Simulation summary

- low-cristobalite SiO2(101) (single-silanol coverage: 4.9 nm⁻²), band of the Si-O stretch of O bonded to Hf and Si (mixed with the Hf-O stretch of O bonded to Hf and Si; one mode per cell) at the reacting site after the step O-H* + Hf(OiPr)4 → O-Hf(OiPr)3* + iPrOH, simulation cell of 1.6 nm²: r2SCAN+rVV10 (remark: not checked against measurements; the product may have lower forms) IR intensity per cell from the dynamic dipole normal to the surface 270 km/mol